Computed values

transition-state theory on optB88-vdW//r²SCAN+rVV10 run on clean TiN(100) surface, reaction [C4H7O]* + Mo(CO)6 → [C4H7O]Mo(CO)5* + CO at a full inhibitor layer of butanal (bound by butanal → C4H7O* + ½ H2; 5.6 per nm²), supercell area 1.78 nm², p_gas = 10 Pa (remark: not checked against measurements; an unconfirmed saddle; the separated products may be too high; with estimated vibrations) finished: log10(net TOF / s⁻¹) at 150 °C, without competing reactions = -25.6, log10(net TOF / s⁻¹) at 250 °C, without competing reactions = -21.1, log10(net TOF / s⁻¹) at 350 °C, without competing reactions = -18.0
transition-state theory on r²SCAN+rVV10 run on clean Cu(111), reaction [CHO2]* + Ru(tmm)(CO)3 → [CHO2]Ru(tmm)(CO)2* + CO (Ru(tmm)(CO)3 = tricarbonyl(trimethylenemethane)ruthenium) at a full inhibitor layer of HCOOH (bound by HCOOH → CHO2* + ½ H2; 6.7 per nm²), less one molecule per cell,, supercell area 1.48 nm², p_gas = 10 Pa (remark: not checked against measurements; with estimated vibrations) finished: log10(net TOF / s⁻¹) at 150 °C, without competing reactions = -11.2, log10(net TOF / s⁻¹) at 250 °C, without competing reactions = -9.1, log10(net TOF / s⁻¹) at 350 °C, without competing reactions = -7.8
transition-state theory on r²SCAN+rVV10 run on clean Co(0001), reaction HfCp2Cl2 → C10H9Cl2Hf* + H* (by C-H scission; HfCp2Cl2 = dichlorobis(cyclopentadienyl)hafnium), supercell area 0.84 nm², p_gas = 10 Pa (remark: this method missed its lab check on sticking probabilities; with estimated vibrations) finished: lg(k_rev/s⁻¹), T = 250 °C = 2.8, log10 of the probability of reaction per gas-surface collision at 250 °C = 0.0
r²SCAN+rVV10 run on clean Ir(111), inhibitor layer of (dimethylamino)trimethylsilane (bound by SiMe3(NMe2) → SiC5H14N* + ½ H2), lateral cell area: 1.59 nm² (remark: this method missed its lab check on layers' densities and losses) finished: θ_sat, until sites run out or further molecules gain over 0.8 eV less than the first = 1.9 molecules per nm²
transition-state theory on optB88-vdW//r²SCAN+rVV10 run on clean W(110), reaction [C4H9S]* + Si(OH)(OtBu)3 → OH* + [C4H9S]Si(OtBu)3 (Si(OH)(OtBu)3 = tris(tert-butoxy)(hydroxy)silane) at a full inhibitor layer of butanethiol (bound by BuSH → C4H9S* + ½ H2; 6.1 per nm²), supercell area 1.48 nm², p_gas = 10 Pa (remark: not checked against measurements; a surface atom is drawn up, over an unknown barrier; an inhibitor lifts off the surface, over an unknown barrier; from a constrained structure, not a true saddle; the final products' energy is unknown; with estimated vibrations) finished: log10(net TOF / s⁻¹) at 150 °C, without competing reactions = -134.3, log10(net TOF / s⁻¹) at 250 °C, without competing reactions = -109.5, log10(net TOF / s⁻¹) at 350 °C, without competing reactions = -92.6
transition-state theory on r²SCAN+rVV10 run on amorphous SiO₂ surface with an OH density of 4.1 nm⁻², Si(NCO)4 adsorbed on a full inhibitor layer of (dimethylamino)trimethylsilane (bound by SiMe3(NMe2) + H* → SiC3H9* + C2H7N; 2.8 per nm²), lateral cell area: 1.45 nm² (remark: not checked against measurements; one patch of a glass that a learned potential made; the slab has a lower form; with estimated vibrations) finished: Arrhenius E_des for intact molecular desorption at 250 °C = 0.68 eV, base-10 logarithm of the Arrhenius A factor for non-dissociative desorption in s⁻¹ at 250 °C = 17.8, log10 k_des (k_des in s⁻¹) for desorption of the intact molecule at 150 °C = 9.7, log10 k_des (k_des in s⁻¹) for desorption of the intact molecule at 250 °C = 11.3, log10 k_des (k_des in s⁻¹) for desorption of the intact molecule at 350 °C = 12.3
transition-state theory on optB88-vdW//r²SCAN+rVV10 run on clean Ru(0001), reaction [C2H3O2]* + Ru(acac)3 → acac* + [C2H3O2]Ru(acac)2* (Ru(acac)3 = tris(acetylacetonato)ruthenium) at a full inhibitor layer of acetic acid (bound by AcOH → C2H3O2* + ½ H2; 7.6 per nm²), supercell area 1.57 nm², p_gas = 10 Pa (remark: not checked against measurements; a structure isn't fully relaxed; a surface atom is drawn up, over an unknown barrier; from a constrained structure, not a true saddle; with estimated vibrations) finished: log10(k/s⁻¹) from the adsorbed state at 250 °C = -46.2
r²SCAN+rVV10 run on amorphous MoO3 with 4.1 OH per nm² (a model of molybdenum's native oxide), reaction O-[C4H12NSi]* + MoCl5 → O-MoCl4* + [C4H12NSi]Cl at a full inhibitor layer of bis(dimethylamino)dimethylsilane (bound by SiMe2(NMe2)2 + H* → SiC4H12N* + C2H7N; 2.0 per nm²), less one molecule per cell,, 1.46 nm² cell (remark: an unconfirmed saddle; one patch of a glass that a learned potential made) finished: transition-state Si–Cl distance (reacting atoms) = 2.24 Å, transition-state Mo–O distance (reacting atoms) = 1.90 Å, transition-state Si–O distance (reacting atoms) = 1.95 Å, transition-state Mo–Cl distance (reacting atoms) = 2.57 Å
r²SCAN+rVV10 run on amorphous TiO₂ surface with an OH density of 4.1 nm⁻², reaction O-[C3H9Si]* + TiCl4 → O-TiCl3* + [C3H9Si]Cl at a full inhibitor layer of (dimethylamino)trimethylsilane (bound by SiMe3(NMe2) + H* → SiC3H9* + C2H7N; 3.4 per nm²), less one molecule per cell,, lateral cell area: 1.46 nm² (remark: one patch of a glass that a learned potential made) finished: transition-state Si–Cl distance (reacting atoms) = 2.34 Å, transition-state Ti–O distance (reacting atoms) = 1.86 Å, transition-state Si–O distance (reacting atoms) = 2.11 Å, transition-state Ti–Cl distance (reacting atoms) = 2.43 Å
r²SCAN+rVV10 run on hydroxylated m-ZrO₂(-111) surface (4.5 bridging OH/nm²), reaction Zr(NMe2)4 → Zr(NMe2)3* + NMe2* (Zr(NMe2)4 = tetrakis(dimethylamido)zirconium) at a full inhibitor layer of acetylacetone (enol) (bound by Hacac + OH* → C5H7O2* + H2O; 3.0 per nm²), lateral cell area: 1.33 nm² (remark: not checked against measurements; from a constrained structure, not a true saddle) finished: transition-state level, with the zero of energy at the separated reactants = 2.95 eV, activation energy Ea referenced to the adsorbed state = 3.62 eV, increase in TS energy caused by the inhibitor, relative to the uninhibited surface, each at its best site = 4.59 eV
ωB97M-V//r²SCAN+rVV10 run on H-terminated Ge(100)-(2×1), one H per surface dimer atom, reaction Ge-H* + PH2(tBu) → Ge-tBu* + PH3 (PH2(tBu) = (tert-butyl)phosphine), lateral cell area: 1.28 nm² (remark: r2SCAN+rVV10 missed its lab check on barriers; from a constrained structure, not a true saddle) finished: activation energy Ea referenced to the adsorbed state = 2.64 eV, transition-state level, with the zero of energy at the separated reactants = 2.19 eV
optB88-vdW//r²SCAN+rVV10 run on O-precovered Mo(110) (θ = 0.5 ML, threefold hollows, 2×1 structure), reaction [C4H9S]* + MoO2Cl2 → Cl* + [C4H9S]MoO2Cl at a full inhibitor layer of butanethiol (bound by BuSH → C4H9S* + ½ H2; 5.0 per nm²), lateral cell area: 1.82 nm² (remark: not checked against measurements) finished: ΔEr for forming the adsorbed products from the non-interacting reactants = 0.73 eV
transition-state theory on HSE06-D3(BJ)//r²SCAN+rVV10 run on hydroxylated hexagonal La2O3(0001), with 10.0 OH per nm², reaction Ru(EtCp)2 → Ru(EtCp)* + EtCp* (Ru(EtCp)2 = bis(ethylcyclopentadienyl)ruthenium), 1.20 nm² cell, gas at 10 Pa (remark: r2SCAN+rVV10 missed its lab check on sticking probabilities; crowded by its periodic images; the product can fall back, so it assumes a further step that takes 1 s; the saddle covers only part of the step; the slab has a lower form; the surface has many forms, and lower ones may exist; with estimated vibrations) finished: log10(net TOF / s⁻¹) at 150 °C, without competing reactions = -27.1, log10(net TOF / s⁻¹) at 250 °C, without competing reactions = -24.5, log10(net TOF / s⁻¹) at 350 °C, without competing reactions = -22.9, log10(net TOF / s⁻¹) at 450 °C, without competing reactions = -21.8
HSE06-D3(BJ)//r²SCAN+rVV10 run on a-HfO₂ with 6.7 F/nm², reaction [C2H6N]* + MoO2Cl2 → Cl* + [C2H6N]MoO2Cl at a full inhibitor layer of (dimethylamino)trimethylsilane (bound by SiMe3(NMe2) + F* → C2H6N* + SiC3H9F; 2.5 per nm²), lateral cell area: 1.19 nm² (remark: not checked against measurements; one patch of a glass that a learned potential made; the slab has a lower form) finished: ΔEr for forming the adsorbed products from the non-interacting reactants = -0.41 eV, reaction energy from the separated reactants to the separated products = -0.64 eV
transition-state theory on rev-vdW-DF2//r²SCAN+rVV10 run on disordered RuO2 layer on Ru(0001), with 3.8 OH per nm² (a model of ruthenium's native oxide), reaction O-H* + Ru(EtCp)2 → O-Ru(EtCp)* + EtCpH (Ru(EtCp)2 = bis(ethylcyclopentadienyl)ruthenium) at a full inhibitor layer of bis(dimethylamino)dimethylsilane (bound by SiMe2(NMe2)2 + H* → SiC4H12N* + C2H7N; 1.9 per nm²), less one molecule per cell,, 1.57 nm² cell, gas at 10 Pa (remark: not checked against measurements; its electronic state is in doubt; one patch of a glass that a learned potential made; with estimated vibrations) finished: log10(net TOF / s⁻¹) at 150 °C, without competing reactions = -11.7, log10(net TOF / s⁻¹) at 250 °C, without competing reactions = -9.8, log10(net TOF / s⁻¹) at 350 °C, without competing reactions = -8.5
transition-state theory on HSE06-D3(BJ)//r²SCAN+rVV10 run on bare amorphous Al2O3, reaction [C6H6N]* + HfCl4 → Cl* + [C6H6N]HfCl3 at a full inhibitor layer of aniline (bound by aniline → C6H6N* + H*; 2.7 per nm²), less one molecule per cell,, 1.11 nm² cell, gas at 10 Pa (remark: not checked against measurements; from a constrained structure, not a true saddle; one patch of a glass that a learned potential made; the products lie above the transition state; with estimated vibrations) finished: log10(k/s⁻¹) from the adsorbed state at 250 °C = -3.6